{"formula": "CH3CH2C(O)CHCCHC* + O* → CH3CH2C(O)CHCCC* + OH* step on the (211) surface of Ir", "xc": "rev-vdW-DF2", "remark": "this method missed its lab check", "ETS − EIS, with the reactants adsorbed separately as the initial state [eV]": 2.16}
{"formula": "H2O* + Cl* → HCl* + OH* on Rh(111) predosed to 6.0 Cl per nm²", "case": "1.01 nm² surface supercell", "xc": "optB88-vdW//rev-vdW-DF2", "remark": "the same calculation in rev-vdW-DF2 missed its lab check on clean surfaces' barriers; the barrier may be too high, as the path starts above the reactants' lowest state", "ETS − EIS, with the reactants adsorbed separately as the initial state [eV]": 1.47, "reverse barrier height, Eb,rev, from products at infinite separation on the surface [eV]": 0.23}
{"formula": "the reaction Ta(CH3)3Cl2* + SiI3* → Ta(CH3)3Cl* + SiClI3* on Si-terminated TaSi2(10-12)", "xc": "RPBE//rev-vdW-DF2", "ETS − EIS, with the reactants adsorbed separately as the initial state [eV]": 1.80}
{"formula": "the reaction MoCl5* + H* → MoCl4* + HCl* on Mo(321) precovered with 10.8 H per nm²", "case": "1.11 nm² cell", "xc": "optB88-vdW//rev-vdW-DF2", "remark": "the same calculation in rev-vdW-DF2 missed its lab check on clean surfaces' barriers; the layer rearranges into a higher form than its reference, and a lower one may exist; it may split as it lands; only an estimate, as no saddle converged", "ETS − EIS, with the reactants adsorbed separately as the initial state [eV]": 1.51}